Calculated properties

## Sb(SiH3) → Sb + SiH3 (gas phase)
CCSD(T)//ωB97X-D3(BJ) results
remark: not checked against measurements
ΔE_diss(0 K): 2.07 eV

## gas-phase TiI3 fragmenting into TiI2 and atomic iodine
PBE0-D3(BJ)//ωB97X-D3(BJ) results
remark: not checked against measurements
ΔE_diss(0 K): 2.91 eV

## gas-phase dissociation Si(NEt2) → Si + NEt2
r2SCAN-D4//ωB97X-D3(BJ) results
remark: not checked against measurements
ΔE_diss(0 K): 3.74 eV

## the gas-phase dissociation AlCl(NCO) → Al(NCO) + Cl
PBE0-D3(BJ)//ωB97X-D3(BJ) results
remark: not checked against measurements
ΔE_diss(0 K): 3.17 eV

## the gas-phase dissociation BaS → Ba + S
PBE0-D3(BJ)//ωB97X-D3(BJ) results
remark: not checked against measurements
ΔE_diss(0 K): 4.62 eV

## gas-phase IrFCl2 fragmenting into IrCl2 and atomic fluorine
B2GP-PLYP-D3(BJ)//ωB97X-D3(BJ) results
remark: not checked against measurements
ΔE_diss(0 K): 3.18 eV

## gas-phase C2H3Cl fragmenting into C2H3 and atomic chlorine, parent molecule: chloroethylene
B2GP-PLYP-D3(BJ)//ωB97X-D3(BJ) results
remark: not checked against measurements
ΔE_diss(0 K): 3.97 eV

## gas-phase dissociation CoCl2(tmeda) → CoCl(tmeda) + Cl, tmeda: tetramethylethylenediamine
B2GP-PLYP-D3(BJ)//ωB97X-D3(BJ) results
remark: not checked against measurements
ΔE_diss(0 K): 3.99 eV

## gas-phase HfOF fragmenting into HfO and atomic fluorine
B2GP-PLYP-D3(BJ)//ωB97X-D3(BJ) results
remark: not checked against measurements
ΔE_diss(0 K): 5.78 eV

## gas-phase dissociation CH2FCHF → CHF=CHF + H, parent molecule: 1,2-difluoroethyl radical
B2GP-PLYP-D3(BJ)//ωB97X-D3(BJ) results
remark: not checked against measurements
ΔE_diss(0 K): 1.62 eV

## removal of SH from gaseous GeH3(SH) to leave GeH3
CCSD(T)//ωB97X-D3(BJ) results
remark: not checked against measurements
ΔE_diss(0 K): 3.29 eV

## the gas-phase dissociation SiMe2(OMe)2 → SiMe2(OMe) + OCH3
CCSD(T)//ωB97X-D3(BJ) results
remark: not checked against measurements
ΔE_diss(0 K): 5.28 eV

## gas-phase dissociation TeH(SMe) → Te(SMe) + H
PBE0-D3(BJ)//ωB97X-D3(BJ) results
remark: not checked against measurements
ΔE_diss(0 K): 2.45 eV

## gas-phase LuI3 fragmenting into LuI2 and atomic iodine
r2SCAN-D4//ωB97X-D3(BJ) results
remark: not checked against measurements
ΔE_diss(0 K): 3.84 eV

## removal of SiH3 from gaseous SeH(SiH3) to leave SeH
r2SCAN-D4//ωB97X-D3(BJ) results
remark: not checked against measurements
ΔE_diss(0 K): 3.11 eV

## gas-phase dissociation MeOCH2CH2OMe → CH2OMe + CH2OMe, parent molecule: 1,2-dimethoxyethane
PBE0-D3(BJ)//ωB97X-D3(BJ) results
remark: not checked against measurements
ΔE_diss(0 K): 3.33 eV

## the gas-phase dissociation GeEt → Ge + C2H5
CCSD(T)//ωB97X-D3(BJ) results
remark: not checked against measurements; an atom's spin-orbit lowering may be too small
ΔE_diss(0 K): 2.41 eV

## the gas-phase dissociation ScCl2(OEt) → ScCl2 + OEt
ωB97M-V//ωB97X-D3(BJ) results
remark: not checked against measurements; unsure, as CCSD(T) disagrees; a structure keeps a stray imaginary mode
ΔE_diss(0 K): 4.96 eV

## gas-phase dissociation Rh(MeCp)(cod) → Rh(MeCp) + cod, cod: 1,5-cyclooctadiene
ωB97M-V//ωB97X-D3(BJ) results
remark: not checked against measurements
ΔE_diss(0 K): 3.46 eV

## the gas-phase dissociation InH3(OMe2) → InH2(OMe2) + H
r2SCAN-D4//ωB97X-D3(BJ) results
remark: not checked against measurements
ΔE_diss(0 K): 3.03 eV

## removal of NH3 from gaseous InCl2(NH3) to leave InCl2
PBE0-D3(BJ)//ωB97X-D3(BJ) results
remark: not checked against measurements
ΔE_diss(0 K): 0.88 eV

## the gas-phase dissociation PHMe → PH + CH3
B2GP-PLYP-D3(BJ)//ωB97X-D3(BJ) results
remark: not checked against measurements
ΔE_diss(0 K): 2.78 eV

## gas-phase dissociation BCl3(OMe2) → BCl3 + Me2O
ωB97M-V//ωB97X-D3(BJ) results
remark: not checked against measurements
ΔE_diss(0 K): 0.54 eV

## gas-phase dissociation AlH2(iPr) → AlH2 + iPr
PBE0-D3(BJ)//ωB97X-D3(BJ) results
remark: not checked against measurements
ΔE_diss(0 K): 2.82 eV

## removal of CO from gaseous Ir(CO)4 to leave Ir(CO)3
B2GP-PLYP-D3(BJ)//ωB97X-D3(BJ) results
remark: not checked against measurements
ΔE_diss(0 K): 1.43 eV

## removal of OH from gaseous RhO(OH) to leave RhO
B2GP-PLYP-D3(BJ)//ωB97X-D3(BJ) results
remark: not checked against measurements
ΔE_diss(0 K): 3.06 eV

## the gas-phase dissociation MgMe(NH2) → MgMe + NH2
CCSD(T)//ωB97X-D3(BJ) results
remark: not checked against measurements
ΔE_diss(0 K): 3.66 eV

## gas-phase dissociation GaMe2(NMe3) → GaMe(NMe3) + CH3
B2GP-PLYP-D3(BJ)//ωB97X-D3(BJ) results
remark: not checked against measurements
ΔE_diss(0 K): 1.66 eV

## gas-phase dissociation AlMe(SH) → AlMe + SH
PBE0-D3(BJ)//ωB97X-D3(BJ) results
remark: not checked against measurements
ΔE_diss(0 K): 2.71 eV

## gas-phase dissociation SiH3(vinyl) → SiH2(vinyl) + H
ωB97M-V//ωB97X-D3(BJ) results
remark: not checked against measurements
ΔE_diss(0 K): 3.86 eV

## gas-phase SbOF fragmenting into SbF and atomic oxygen
B2GP-PLYP-D3(BJ)//ωB97X-D3(BJ) results
remark: not checked against measurements
ΔE_diss(0 K): 4.75 eV

## the gas-phase dissociation WO2(NH2) → WO(NH2) + O
r2SCAN-D4//ωB97X-D3(BJ) results
remark: not checked against measurements
ΔE_diss(0 K): 7.69 eV